Computed values

[rev-vdW-DF2] elementary step AlBrI2* → AlI2* + Br* on the Al-terminated (110) surface of γ-TiAl: Al-Br bond length in the transition state (breaking bond) = 3.08 Å, modulus of the imaginary harmonic frequency of the transition structure on a rigid slab = 43 cm-1, net atomic Bader charges summed over the adsorbate in the transition state = -1.40 e, zero-point energy correction to the forward activation energy = -0.01 eV